Simulation summary

methylated amorphous SiO2 with 2.8 × 10¹⁴ Si-CH3/cm² and 1.4 × 10¹⁴ OH/cm² (SiOCH model), reaction [C5H7O2]* + MoO2Cl2 → Cl* + [C5H7O2]MoO2Cl* at a full inhibitor layer of acetylacetone (enol) (bound by Hacac + OH* → C5H7O2* + H2O; 0.7 per nm²), A = 1.45 nm², P = 10 Pa by transition-state theory on optB88-vdW//r²SCAN+rVV10 (remark: not checked against measurements; from a constrained structure, not a true saddle; one patch of a glass that a learned potential made; the slab may have a lower form; with estimated vibrations) → log10 of the first-order rate constant for reaction of the adsorbed species, in s⁻¹, at 400 °C -3.9